| Formula | Space group | Method | Result |
|---|---|---|---|
| Zr5Rh3H | P63/mcm | r2SCAN | magnetic moment per atom 0.0 μB per atom |
| Ba5Ge2I2F10 | P-3m1 | a learned potential, on a structure that the potential relaxed and DFT didn't | MLIP-relaxed volume (no DFT relaxation) 23.31 Å³/atom; MLIP formation energy (MLIP-relaxed structure, no DFT relaxation) -3.307 eV atom⁻¹; MLP-predicted formation energy with respect to competing phases for a structure relaxed by the MLP only, without DFT 82 meV per atom |